Relaxed structures from a DFT study of AlH(CH3)2 adsorbed on Al-terminated RuAl(100) precovered with 2.5 acac per nm²

They can include metastable forms and reference structures, such as a clean host or a free molecule. Learned potentials proposed many of the starting structures, and made any amorphous part.

A slab (Al73C22H35O8Ru54), relaxed in rev-vdW-DF2 with the first 72 atoms held:
192
Lattice="12.6974 0 0 0 12.6974 0 0 0 32.5" pbc="T T F"
Al 0 0 6
Al 4.233 0 6
Al 8.465 0 6
Al 2.116 2.116 6
Al 6.349 2.116 6
Al 10.581 2.116 6
Al 0 4.233 6
Al 4.233 4.233 6
Al 8.465 4.233 6
Al 2.116 6.349 6
Al 6.349 6.349 6
Al 10.581 6.349 6
Al 0 8.465 6
Al 4.233 8.465 6
Al 8.465 8.465 6
Al 2.116 10.581 6
Al 6.349 10.581 6
Al 10.581 10.581 6
Ru 2.116 0 7.496
Ru 6.349 0 7.496
Ru 10.581 0 7.496
Ru 0 2.116 7.496
Ru 4.233 2.116 7.496
Ru 8.465 2.116 7.496
Ru 2.116 4.233 7.496
Ru 6.349 4.233 7.496
Ru 10.581 4.233 7.496
Ru 0 6.349 7.496
Ru 4.233 6.349 7.496
Ru 8.465 6.349 7.496
Ru 2.116 8.465 7.496
Ru 6.349 8.465 7.496
Ru 10.581 8.465 7.496
Ru 0 10.581 7.496
Ru 4.233 10.581 7.496
Ru 8.465 10.581 7.496
Al 0 0 8.993
Al 4.233 0 8.993
Al 8.465 0 8.993
Al 2.116 2.116 8.993
Al 6.349 2.116 8.993
Al 10.581 2.116 8.993
Al 0 4.233 8.993
Al 4.233 4.233 8.993
Al 8.465 4.233 8.993
Al 2.116 6.349 8.993
Al 6.349 6.349 8.993
Al 10.581 6.349 8.993
Al 0 8.465 8.993
Al 4.233 8.465 8.993
Al 8.465 8.465 8.993
Al 2.116 10.581 8.993
Al 6.349 10.581 8.993
Al 10.581 10.581 8.993
Ru 2.116 0 10.489
Ru 6.349 0 10.489
Ru 10.581 0 10.489
Ru 0 2.116 10.489
Ru 4.233 2.116 10.489
Ru 8.465 2.116 10.489
Ru 2.116 4.233 10.489
Ru 6.349 4.233 10.489
Ru 10.581 4.233 10.489
Ru 0 6.349 10.489
Ru 4.233 6.349 10.489
Ru 8.465 6.349 10.489
Ru 2.116 8.465 10.489
Ru 6.349 8.465 10.489
Ru 10.581 8.465 10.489
Ru 0 10.581 10.489
Ru 4.233 10.581 10.489
Ru 8.465 10.581 10.489
Al 8.475 0.011 11.978
Al 12.695 0.007 11.987
Al 2.109 2.084 11.958
Al 6.362 2.123 11.959
Al 10.585 2.114 11.976
Al 4.256 4.249 11.957
Al 8.469 4.227 11.994
Al 12.668 4.221 11.966
Al 6.346 6.341 11.977
Al 10.568 6.343 11.957
Al 2.132 6.369 11.972
Al 0.011 8.481 11.956
Al 4.226 8.465 11.964
Al 8.457 8.462 11.955
Al 2.106 10.577 11.993
Al 6.342 10.574 11.963
Al 10.588 10.594 11.966
Al 4.229 12.688 11.96
Ru 2.107 4.215 13.409
Ru 2.1 -0.001 13.544
Ru 0.039 2.13 13.539
Ru 4.22 2.14 13.463
Ru 8.468 2.115 13.546
Ru 6.351 4.249 13.55
Ru 0.017 6.333 13.463
Ru 4.228 6.336 13.535
Ru 8.447 6.331 13.54
Ru 6.346 8.437 13.519
Ru 2.111 8.455 13.547
Ru 10.581 8.494 13.476
Ru 4.204 10.579 13.539
Ru 8.479 10.602 13.52
Ru 12.689 10.608 13.549
Ru 6.371 12.693 13.517
Ru 10.589 12.677 13.541
Ru 10.59 4.238 13.554
Al 4.231 0.033 14.736
Al 6.326 2.125 14.745
Al 10.6 6.382 14.733
Al 8.479 8.467 14.74
Al 12.687 8.452 14.74
Al 6.349 10.564 14.749
Al 10.611 2.105 14.753
Al 4.179 4.241 14.839
Al 4.222 8.443 14.768
Al 0.003 0.023 14.947
Al 8.487 0.004 14.945
Al 2.143 2.134 14.924
Al 2.103 6.28 14.938
Al 10.581 10.583 14.936
Al 8.464 4.221 14.954
Al 0.048 4.253 14.954
Al 6.328 6.324 14.954
Al 2.075 10.582 14.958
O 0.535 4.554 16.65
O 2.464 2.35 16.69
O 10.441 10.537 16.747
O 0.068 0.078 16.781
O 8.498 4.274 16.8
C 1.68 5.398 16.834
O 6.392 6.314 16.798
O 2.012 10.607 16.794
O 8.415 12.635 16.763
C 3.249 3.331 17.166
C 2.921 4.678 17.196
H 5.013 2.082 17.26
H 0.487 7.085 17.506
H 3.691 5.315 17.648
H 6.504 8.82 17.633
H 11.065 4.625 17.714
C 8.955 5.027 17.745
C 7.142 6.792 17.737
C 0.71 0.417 17.841
H 4.482 10.679 17.757
C 2.44 11.275 17.819
H 0.258 2.496 17.941
C 4.484 2.831 17.88
C 1.332 6.471 17.867
C 8.799 0.018 17.986
C 10.565 10.908 17.967
H 5.181 3.642 18.136
H 2.182 7.147 18.061
C 8.354 6.229 18.165
H 12.539 10.159 18.25
H 8.081 2.003 18.309
C 1.844 12.429 18.329
C 10.209 4.55 18.415
C 6.621 8.034 18.402
C 3.656 10.702 18.492
C 0.161 1.598 18.581
C 9.808 11.931 18.568
H 10.111 3.483 18.668
C 8.051 1.024 18.817
H 11.786 1.432 18.771
H 4.185 2.311 18.808
H 1.022 6.008 18.825
H 5.613 7.84 18.805
H 11.26 9.075 18.812
H 3.459 9.655 18.775
C 11.569 10.133 18.773
H 6.988 0.733 18.868
H 8.852 6.745 18.987
H 2.31 0.159 19.217
H 7.274 8.403 19.203
H 10.453 5.123 19.319
H 3.969 11.273 19.375
H 0.683 1.783 19.529
H 10.007 12.115 19.624
H 8.444 1.116 19.836
H 11.687 10.514 19.794
H 1.789 11.454 21.472
H 4.522 0.65 21.671
H 2.929 10.512 22.424
C 2.293 11.413 22.453
Al 3.38 0.32 22.746
H 1.521 11.252 23.22
H 2.728 2.515 23.872
C 3.118 1.552 24.246
H 4.068 1.788 24.751
H 2.412 1.183 25.003
